## amorphous phase of InGaZnO4 (3 K/ps quench), In atom (neighbours O at 2.04, 2.09, 2.12, 2.17 and 2.22 Å; H at 2.45 Å; nearest metal Zn at 2.91 Å; 2.45 Å from the defect) at interstitial H (charge 0; as H on metal; nearest metals Zn at 1.7 Å, In at 2.4 Å, Ga at 2.5 Å, Ga at 2.6 Å and In at 3.0 Å)
HSE06 on r²SCAN geometries results
remark: a learned potential made the glass; this form is never the stable one in HSE06
net s spin on the atom (in its PAW sphere): -0.005 electrons
net p spin on the atom (in its PAW sphere): -0.006 electrons
net d spin on the atom (in its PAW sphere): 0.001 electrons